Calculated properties

formula  symmetry  case  functional  volume [Å³ per atom]
Ga2TeSe  Ima2  +3% biaxial strain in the (001) plane  MACE-MPA-0 (machine-learned potential)  27.3